First-principles data

Within DFT-PBEsol, tetragonal Pd2HfSr (P4/mmm, #123) is found to have a resistivity at 300 K of 15.1 μΩ cm.
tetragonal ordered Ga0.6Al0.4N (I-4m2, #119) (at 6 GPa) was studied in PET-OMAD-S (machine-learned potential), where its volume equals 10.7 Å³ per atom.
tetragonal PbTa2 (I4/mmm, #139) (under biaxial strain of -2.4% in the (110) plane) was studied in DFT-PBEsol, where its density of states within about 0.2 eV of the Fermi level equals 0.405 states/eV per atom, its mean Fermi velocity equals 5.175 10⁵ m/s, its energy relative to the unstrained cell equals 24.25 meV/atom and its mean in-plane stress, positive in tension equals -8.871 GPa.
M'-TaYO4 (P2/c, #13) (+2% equibiaxial strain in (100), other strain components zero) was studied in HSE06+BSE (remark: doubtful: the result may have an error that comes from the set-up or the analysis), where its energy of the lowest bright exciton equals 5.138 eV.